{"formula": "In₃GaAl₃P₇", "sg": "R3m", "xc": "MACE-MPA-0 (machine-learned potential)", "heat of formation [eV per atom]": -0.39}
{"formula": "RuNiAl4", "sg": "R-3m", "xc": "GGA-PBEsol", "heat of formation [eV per atom]": -0.35}
{"formula": "Y₂InP₃", "sg": "P-6m2", "xc": "GGA-PBEsol", "heat of formation [eV per atom]": -0.93}
{"formula": "ordered Ga₀.₅In₀.₅Sb", "sg": "P3m1", "xc": "GGA-PBE", "heat of formation [eV per atom]": -0.12}